Computed values

LAK on r2SCAN geometries gives an In atom (neighbours O at 2.07, 2.12, 2.16, 2.27 and 2.30 Å; H at 2.06 Å; nearest metal Zn at 3.00 Å; 2.06 Å from the defect) at interstitial H (charge 0; as H on metal; nearest metals Zn at 1.7 Å, In at 2.1 Å, In at 2.5 Å, Zn at 2.9 Å and Zn at 3.0 Å) in amorphous In-Zn oxide (In:Zn = 1:2) (remark: a learned potential made the glass; the structure isn't a minimum in HSE06; this form is never the stable one in HSE06) a s-orbital spin population in the atom's PAW sphere of -0.005 electrons, an atomic p spin population (PAW sphere) of -0.001 electrons and an on-site d spin population (PAW sphere) of 0.009 electrons. ωB97M-V//ωB97X-D3(BJ) predicts that gaseous RhI2 (name: rhodium diiodide) (remark: a ground state's spin is unsure) has a relative electronic energy of the doublet state (quartet = 0) of 0.03 eV. transition-state theory on r2SCAN-D4//ωB97M-V predicts that the gas-phase reaction In(acac)3 + NH3 → In(NH2)(acac)2 + Hacac (acac: acetylacetonato) (remark: not checked against measurements; the saddle lies below the separated products; the barrier from the reactants' complex may be much higher) has a log10 of the pseudo-first-order rate constant in s⁻¹ at 100 Pa of co-reactant and 200 °C of -6.2, a log10 of the pseudo-first-order rate constant in s⁻¹ at 100 Pa of co-reactant and 300 °C of -4.7 and a log10 of the pseudo-first-order rate constant in s⁻¹ at 100 Pa of co-reactant and 400 °C of -3.6. harmonic transition-state theory on RPBE//rev-vdW-DF2 gives CHNH2* → CNH2* + H* on Ir(111) a log10(k_1/s⁻¹), forward step, T = 200 °C of 7.0, a log10(k_1/s⁻¹), forward step, T = 300 °C of 8.3, a log10(k_1/s⁻¹), forward step, T = 400 °C of 9.2 and a log10(k_rev/s⁻¹) at 300 °C, per site at unit coverages of 2.5. r2SCAN+rVV10 predicts that a 2-atom Ir cluster on monolayer MoTe2 (remark: this method missed its lab check; reactions weren't searched for, so a lower one may exist) has an energy of the configuration with broken surface bonds relative to the lowest-energy intact one of -2.17 eV. HSE06 on r2SCAN+rVV10 geometries gives rock salt GaN with Zr on 12.5% of the cation sites and compensating vacancies on 4.17% of the cation sites (stress-free, one quasi-random Ga40Zr6N48 cell) (remark: not checked against measurements) a VBM relative to wurtzite, aligned at the anions of -0.24 eV and a conduction band minimum relative to that of the wurtzite phase, anion-aligned of -0.19 eV. RPBE//rev-vdW-DF2 predicts that the reaction C2H4* → CH2CH* + H* on Al/Ni-terminated NiAl(110) has a saddle-point energy with respect to the gaseous reactant of 1.20 eV. rev-vdW-DF2 gives W(C6H6)2/W(110) a ΔE_ZPE upon adsorption of -0.15 eV, a Bader net charge Q_ads of -0.66 e, a ΔΦ (after minus before adsorption) at one adsorbate per 1.78 nm² of -1.01 eV and a highest adsorbate normal-mode frequency (harmonic approximation) of 3106 cm⁻¹. RPBE//rev-vdW-DF2 predicts that an adlayer of atomic C on Ni-terminated δ-Ni2Si(100) (axes b < a < c) (1.05 nm² cell) (remark: not checked against measurements; the surface itself rearranges; may be far too high, as forms that rebuild the surface were set aside) has an average formation energy per adsorbate at a coverage of 7.6 nm⁻², relative to gas-phase CH4 and H2 of 3.11 eV. binary-encounter-Bethe (BEB) theory on Hartree-Fock orbitals with an ωB97M-V threshold gives gaseous TiEt (name: ethyltitanium) (remark: not checked against measurements; Hartree-Fock's electronic state may differ from DFT's) an electron collisional ionisation rate coefficient in a Maxwellian plasma with kT_e = 2 eV of 1.7e-15 m³/s, an electron collisional ionisation rate coefficient in a Maxwellian plasma with kT_e = 3 eV of 7.1e-15 m³/s, an electron collisional ionisation rate coefficient in a Maxwellian plasma with kT_e = 5 eV of 2.8e-14 m³/s and an electron collisional ionisation rate coefficient in a Maxwellian plasma with kT_e = 10 eV of 1e-13 m³/s. a mean-field microkinetic model on optB88-vdW//rev-vdW-DF2 (worse than guessing on published processes) gives thermal ALD of TiAl on Al-terminated γ-TiAl(110) from Ti(N(CH3)2)4, then Al(CH3)3 (doses: 10 Pa for 2 s then 100 Pa for 10 s, with 5 s purges) (remark: this model missed its lab check; the model has no sink for the precursor's carbon, so any that stays limits growth; saturation is unsure, as dense layers rebuild the surface; no growth of TiAl, with solid TiC favoured; that may be false, as this functional puts deposition too far uphill) a net Al GPC at 100 °C of 0.00 atoms/nm² and a net Ti GPC at 100 °C of 0.00 atoms/nm². DFT (LDA) gives wurtzite Al0.75Sc0.25N alloyed with Ga at 8.33% of the cation sites (ε = -3% (biaxial), (0001) film, Al32Sc12Ga4N48 SQS supercell, collective wurtzite-to-wurtzite inversion via the layered-hexagonal geometry) (remark: not checked against measurements) an energy barrier for polarization reversal of 520.1 meV per formula unit and an energy of the switched state referenced to the as-built state, dopants staying on the same sites of 4.8 meV per formula unit.